Computed values

compound, symmetry, theory, remark, energy relative to the P2/c order [meV/atom]
In4HgTe3, Pmmm, LDA, doubtful: it includes the strain energy of another functional's geometry, 19.83
GaTaO4, P1, r2SCAN, -, 42.67